Computed values

Task: estimate the DFT-r2SCAN result for an O atom (neighbours Ga at 1.93 Å (which has 4 O), Zn at 1.97 Å (4 O), Zn at 2.01 Å (4 O), In at 2.33 Å (4 O); 3.27 Å from the defect) at an O vacancy holding one H (charge 0; as H on metal; the missing O was bonded to 1 In, 1 Ga and 1 Zn; nearest metals Ga at 1.9 Å, Zn at 2.3 Å, In at 2.3 Å, Zn at 2.7 Å and In at 3.2 Å) in low-density amorphous InGaZnO4 (5.24 g/cm³) (remark: not checked against measurements; a learned potential made the glass; it may ionize in a larger cell; this form is never the stable one in HSE06).
Answer: isotropic ¹⁷O hyperfine coupling -116 MHz, principal ¹⁷O hyperfine value (smallest in size) -104 MHz, principal ¹⁷O hyperfine value (middle in size) -104 MHz and principal ¹⁷O hyperfine value (largest in size) -140 MHz

Q: What does HSE06 on r2SCAN geometries give for an O atom (neighbours Ga at 1.94 Å (which has 5 O), Zn at 1.99 Å (4 O), Zn at 2.11 Å (5 O), In at 2.13 Å (4 O); 3.24 Å from the defect) at an O vacancy (charge +1; the missing O was bonded to 3 In; nearest metals In at 1.9 Å, In at 2.1 Å, In at 2.7 Å, Zn at 3.2 Å and In at 3.6 Å) in amorphous indium gallium zinc oxide with an atomic ratio of In:Ga:Zn = 3:1:1 (remark: not checked against measurements; a learned potential made the glass; this form is never the stable one in HSE06)?
A: The isotropic ¹⁷O hyperfine coupling is -26.8 MHz, the principal ¹⁷O hyperfine value (smallest in size) is -12.8 MHz, the principal ¹⁷O hyperfine value (middle in size) is -13.0 MHz and the principal ¹⁷O hyperfine value (largest in size) is -54.7 MHz.

Q: What does LAK on r2SCAN geometries give for an O atom (neighbours Ga at 1.83 Å (which has 3 O), Ga at 1.86 Å (4 O), Zn at 1.94 Å (4 O); 5.49 Å from the defect) at an O vacancy holding one H (charge 0; as H on metal; the missing O was bonded to 3 Ga; nearest metals Ga at 1.8 Å, Ga at 1.9 Å, Ga at 2.3 Å, Zn at 3.1 Å and Zn at 3.2 Å) in amorphous GaZnO_x (Ga/Zn = 1/1) (remark: not checked against measurements; a learned potential made the glass; this form is never the stable one in HSE06)?
A: The isotropic ¹⁷O hyperfine coupling is -45.9 MHz, the principal ¹⁷O hyperfine value (smallest in size) is -28.4 MHz, the principal ¹⁷O hyperfine value (middle in size) is -29.0 MHz and the principal ¹⁷O hyperfine value (largest in size) is -80.4 MHz.

Q: What does LAK on r2SCAN geometries give for an O atom (neighbours Ga at 1.85 Å (which has 4 O), Ga at 1.90 Å (4 O), Zn at 2.16 Å (4 O), Ga at 2.17 Å (4 O); 2.48 Å from the defect) at an O vacancy holding one H (charge 0; as H on metal; the missing O was bonded to 2 Ga and 1 Zn; nearest metals Ga at 1.8 Å, Zn at 2.0 Å, Ga at 2.2 Å, Ga at 2.6 Å and Ga at 2.8 Å) in amorphous GaZnO_x (Ga/Zn = 5/1) (remark: not checked against measurements; a learned potential made the glass; this form is never the stable one in HSE06)?
A: The isotropic ¹⁷O hyperfine coupling is -60.9 MHz, the principal ¹⁷O hyperfine value (smallest in size) is -54.4 MHz, the principal ¹⁷O hyperfine value (middle in size) is -54.5 MHz and the principal ¹⁷O hyperfine value (largest in size) is -73.7 MHz.